Computed values

Calculations on Sc2Rh5Sb (space group Pbam) with r2SCAN yield a Sc 3d PDOS at EF (states/eV/Sc atom) of 0.16, a Rh 4d PDOS at EF (states/eV/Rh atom) of 0.65, a Sb 5s PDOS at EF (states/eV/Sb atom) of 0.015 and a Sb 5p PDOS at EF (states/eV/Sb atom) of 0.18.

With r2SCAN, we obtain for Y2CoIr3P4 (space group P-4m2) an Y 4d PDOS at EF (states/eV/Y atom) of 0.54, a Co 3d PDOS at EF (states/eV/Co atom) of 0.61, an Ir 5d PDOS at EF (states/eV/Ir atom) of 0.32 and a P 3p PDOS at EF (states/eV/P atom) of 0.23.

With r2SCAN, we obtain for Ti4AlSnN2 (space group P-6m2) a Ti 3d PDOS at EF (states/eV/Ti atom) of 0.78, an Al 3p PDOS at EF (states/eV/Al atom) of 0.13, a Sn 5s PDOS at EF (states/eV/Sn atom) of 0.009, a Sn 5p PDOS at EF (states/eV/Sn atom) of 0.14 and a N 2p PDOS at EF (states/eV/N atom) of 0.047.

Calculations on Y2PtTe (space group R-3m) with r2SCAN+rVV10 yield an Y 4d PDOS at EF (states/eV/Y atom) of 0.79, a Pt 5d PDOS at EF (states/eV/Pt atom) of 0.039, a Te 5s PDOS at EF (states/eV/Te atom) of 0.012 and a Te 5p PDOS at EF (states/eV/Te atom) of 0.10.

Calculations on SrMgAgSi2 (space group I-4m2) with r2SCAN yield a Sr 4d PDOS at EF (states/eV/Sr atom) of 0.18, an Ag 4d PDOS at EF (states/eV/Ag atom) of 0.053 and a Si 3p PDOS at EF (states/eV/Si atom) of 0.32.

With r2SCAN+rVV10, we obtain for Ac4AlTe3 (space group Pm-3m) an Al 3p PDOS at EF (states/eV/Al atom) of 0.21, an Ac 6d PDOS at EF (states/eV/Ac atom) of 0.39, an Ac 5f PDOS at EF (states/eV/Ac atom) of 0.059, a Te 5s PDOS at EF (states/eV/Te atom) of 0.002 and a Te 5p PDOS at EF (states/eV/Te atom) of 0.031.

With r2SCAN, we obtain for Hf2Zr4Ga3C3 (space group C2/c) a Hf 5d PDOS at EF (states/eV/Hf atom) of 0.40, a Zr 4d PDOS at EF (states/eV/Zr atom) of 0.48, a Ga 4s PDOS at EF (states/eV/Ga atom) of 0.024, a Ga 4p PDOS at EF (states/eV/Ga atom) of 0.17 and a C 2p PDOS at EF (states/eV/C atom) of 0.041.

Calculations on SrRuO3 (space group P63/mmc) with r2SCAN yield a Sr 4d PDOS at EF (states/eV/Sr atom) of 0.029, a Ru 4d PDOS at EF (states/eV/Ru atom) of 0.88 and an O 2p PDOS at EF (states/eV/O atom) of 0.14.

With r2SCAN+rVV10, we obtain for PtRhSe4 (space group P2/m) a Pt 5d PDOS at EF (states/eV/Pt atom) of 0.11, a Rh 4d PDOS at EF (states/eV/Rh atom) of 0.31 and a Se 4p PDOS at EF (states/eV/Se atom) of 0.25.

With r2SCAN+rVV10, we obtain for SrLa2InO (space group P4/mmm) a Sr 4d PDOS at EF (states/eV/Sr atom) of 0.39, a La 5d PDOS at EF (states/eV/La atom) of 0.73, a La 4f PDOS at EF (states/eV/La atom) of 0.077, an In 5s PDOS at EF (states/eV/In atom) of 0.001, an In 5p PDOS at EF (states/eV/In atom) of 0.031 and an O 2p PDOS at EF (states/eV/O atom) of 0.015.

Calculations on Zr2MnGe2 (space group C2/m) with r2SCAN yield a Zr 4d PDOS at EF (states/eV/Zr atom) of 0.60, a Mn 3d PDOS at EF (states/eV/Mn atom) of 0.81, a Ge 4s PDOS at EF (states/eV/Ge atom) of 0.009 and a Ge 4p PDOS at EF (states/eV/Ge atom) of 0.10.

Calculations on Y3GeC (space group Cmcm) with r2SCAN yield an Y 4d PDOS at EF (states/eV/Y atom) of 0.49, a Ge 4s PDOS at EF (states/eV/Ge atom) of 0.010, a Ge 4p PDOS at EF (states/eV/Ge atom) of 0.21 and a C 2p PDOS at EF (states/eV/C atom) of 0.053.

Calculations on YHfAu4 (space group P4/mmm) with r2SCAN yield an Y 4d PDOS at EF (states/eV/Y atom) of 0.26, a Hf 5d PDOS at EF (states/eV/Hf atom) of 0.61 and an Au 5d PDOS at EF (states/eV/Au atom) of 0.033.

Calculations on ordered Sr0.5Ca0.5Au (space group Amm2) with r2SCAN yield a Sr 4d PDOS at EF (states/eV/Sr atom) of 0.77, a Ca 3d PDOS at EF (states/eV/Ca atom) of 0.56 and an Au 5d PDOS at EF (states/eV/Au atom) of 0.046.

Calculations on La4BiNSe2 (space group Cmcm) with r2SCAN+rVV10 yield a La 5d PDOS at EF (states/eV/La atom) of 0.85, a La 4f PDOS at EF (states/eV/La atom) of 0.11, a Bi 6s PDOS at EF (states/eV/Bi atom) of 0.013, a Bi 6p PDOS at EF (states/eV/Bi atom) of 0.052, a N 2p PDOS at EF (states/eV/N atom) of 0.14 and a Se 4p PDOS at EF (states/eV/Se atom) of 0.042.

Calculations on MgRh2Zn8 (space group C2/m) with r2SCAN yield a Rh 4d PDOS at EF (states/eV/Rh atom) of 0.40 and a Zn 3d PDOS at EF (states/eV/Zn atom) of 0.007.